{"formula": "RbCl₂", "sg": "I4/mmm, #139", "case": "Rbᵢ⁰, supercell of 30 atoms", "xc": "r2SCAN meta-GGA", "net spin magnetic moment per cell [μ_B]": 1}
{"formula": "Ga6AlCN6", "sg": "C2221", "case": "far pair", "xc": "DFT (PBEsol)", "remark": "doubtful: the moment doesn't fit the electron count, so bands are partly filled on this k-mesh", "net spin magnetic moment per cell [μ_B]": 1.234, "maximum local spin moment [μ_B]": 0.213}